First-principles data

InGaZnO$_{4}$ in the amorphous state, O atom (bonded to 1 In, 1 Ga and 2 Zn at 1.97 to 2.12 Å), defect-free, quenched sample 7 by LAK on r²SCAN geometries (remark: such values missed their lab check; a learned potential made the glass) -> ¹⁷O C_Q 2.95 MHz